gaseous La(OAc)3, name: tris(acetato)lanthanum / ωB97X-D3(BJ) / centre-to-ligand La–O distance: 2.463 angstrom / smallest O–La–O bond angle: 53 ° / maximum O-La-O angle: 127 °